Simulation summary

| Crystal | Space group | Case | Theory | Remark | Result |
|---|---|---|---|---|---|
| trigonal ordered Ge₀.₈₇₅Si₀.₁₂₅ | P3m1, no. 156 | substitutional indium impurity at the germanium site (In_{Ge}) (site 2 of 7), site fraction 1/28 | GGA-PBE | - | calculated gap between filled and empty levels 0.000 eV |
| monoclinic SnGe₂SeTe₂ | Cm, no. 8 | - | GGA-PBEsol | - | calculated gap between filled and empty levels 0.099 eV |
| monoclinic ordered Sn₁.₅Ge₁.₅N₄ | C2, no. 5 | substitutional antimony impurity at the germanium site (Sb_{Ge}) (site 1 of 2), site fraction 1/6 | GGA-PBE | - | calculated gap between filled and empty levels 0.000 eV; calculated widest gap near the Fermi level 0.317 eV |
| half-Heusler ScNiSb | F4̄3m, no. 216 | neutral scandium-on-nickel antisite (Sc_{Ni}), 24 atoms/cell | GGA-PBE | - | calculated gap between filled and empty levels 0.000 eV |
| carbon | - | 2D sheet | HSE03 | - | calculated gap between filled and empty levels 0.000 eV |
| monoclinic ordered SnS₁.₇₅Se₀.₂₅ | Pm, no. 6 | substitutional phosphorus impurity at the sulfur site (P_{S}) (site 5 of 5), with 14.3% phosphorus | DFT-LDA | - | calculated gap between filled and empty levels 0.000 eV |
| B20 cobalt monosilicide | - | substitutional aluminum impurity at the silicon site (Al_{Si}), with 12.5% aluminum | GGA-PBEsol | doubtful: the moment doesn't fit the electron count, so bands are partly filled on this k-mesh | calculated gap between filled and empty levels 0.000 eV |
| Ga3AlN4 | P3m1 | Cd substituting for Al, under +3% of biaxial strain in the (0001) plane, 1 in 4 | GGA-PBEsol | - | calculated gap between filled and empty levels 0.000 eV |
| monoclinic ordered Sc₀.₂₅In₀.₇₅N | Pm, no. 6 | substitutional carbon impurity at the nitrogen site (C_{N}) (site 3 of 4), with 6.25% carbon | HSE06 hybrid DFT | - | calculated gap between filled and empty levels 0.650 eV; net spin moment of the cell 0.999 μB; largest spin moment on one atom 0.286 μB |
| orthorhombic ordered Ga₀.₂₅In₀.₇₅Sb | Amm2, no. 38 | - | r2SCAN meta-GGA | - | calculated gap between filled and empty levels 0.000 eV |
| orthorhombic ordered Si₀.₅Sn₀.₅ | Pmm2, no. 25 | substitutional arsenic impurity at the tin site (As_{Sn}) (site 3 of 4), with 25% arsenic | HSE06 hybrid DFT | - | calculated gap between filled and empty levels 0.000 eV |
| WSTe | P-6m2 | neutral S-on-Te antisite, under -1.2% of biaxial strain in the (0001) plane, 24-atom cell | PBE+D3(BJ) | - | calculated gap between filled and empty levels 0.000 eV |